DFT results

According to RPBE, Si in Fd-3m (under (001)[100] shear, all other stress components relaxed) has a true shear stress (at 21% shear strain) of 12.4 GPa.